DFT results

Task: estimate the PBE result for Sc2InGaO6 (Cm, monoclinic) (+1.5% [010] uniaxial strain, lateral dimensions fixed) (remark: doubtful).
Answer: hole effective mass (harmonic mean over directions) 1.643 mₑ

Task: estimate the r2SCAN result for InAlP2 (R3m, rhombohedral) (+2% (0001) biaxial strain).
Answer: hole effective mass (harmonic mean over directions) 0.327 mₑ

Q: What does r2SCAN give for MgSc2GeO6 (P21/c, monoclinic) (P = 15 GPa)?
A: The hole effective mass (harmonic mean over directions) is 1.226 mₑ.

Q: What does revPBE+D3(BJ) give for GaAl2As3 (P3m1)?
A: The hole effective mass (harmonic mean over directions) is 0.190 mₑ.

Q: What does PBE give for α-cristobalite SiO2 (P41212, tetragonal) (uniaxial [110] strain of +1%)?
A: The hole effective mass (harmonic mean over directions) is 1.927 mₑ.

Q: What does PBEsol give for Al2PAs (P-4m2, tetragonal) (cell parameters taken from Ga2PAs)?
A: The hole effective mass (harmonic mean over directions) is 0.287 mₑ.

Q: What does rev-vdW-DF2 give for Mg2SnSiAs4 (I-4, tetragonal)?
A: The hole effective mass (harmonic mean over directions) is 0.182 mₑ.

Task: estimate the mBJ result for anhydrite (CaSO4) (Cmcm, orthorhombic) (uniaxial [100] strain of +0.8%) (remark: doubtful).
Answer: hole effective mass (harmonic mean over directions) 5.385 mₑ

Task: estimate the r2SCAN+rVV10 result for Pb2ZrTiO6 (P4/mmm) (at 5 GPa).
Answer: hole effective mass (harmonic mean over directions) 0.447 mₑ

Q: What does revTPSS give for tetragonal WO3 (P4/ncc, tetragonal) (remark: doubtful)?
A: The hole effective mass (harmonic mean over directions) is 1.784 mₑ.

Task: estimate the LDA result for gamma-Si3N4 (Fd-3m, cubic).
Answer: hole effective mass (harmonic mean over directions) 0.773 mₑ

Q: What does PBE give for GeSi5N8 (I-4, tetragonal) (+3% equibiaxial strain in (001), other strain components zero) (remark: doubtful)?
A: The hole effective mass (harmonic mean over directions) is 1.415 mₑ and the E(ε) − E(0) is 28.53 meV/atom.

Task: estimate the PBE result for a 2D sheet of ScFeCl6 (biaxial strain ε_∥ = -1%) (remark: doubtful).
Answer: hole effective mass (harmonic mean over directions) 4.091 mₑ

Task: estimate the GLLB-SC result for Ge3Si3N8 (R3, rhombohedral) (-1.5% (0001) biaxial strain) (remark: doubtful).
Answer: hole effective mass (harmonic mean over directions) 1.346 mₑ

Q: What does PBE give for MgZnSe2 (R3m, rhombohedral) (P = 4.5 GPa)?
A: The hole effective mass (harmonic mean over directions) is 0.328 mₑ.

Q: What does PBEsol give for In2Ga3Al3N8 (Pm) (-0.5% biaxial strain in the (100) plane) (remark: doubtful)?
A: The hole effective mass (harmonic mean over directions) is 0.542 mₑ.